According to PBEsol, of the electrons alone, at long wavelengths, LiAlF4 (P21/c) has a refr. index of 1.432 and a linear birefringence of 0.012.
According to r2SCAN, of the electrons alone, at long wavelengths, Mg(IO3)2 (P21) has a refr. index of 1.857 and a linear birefringence of 0.108.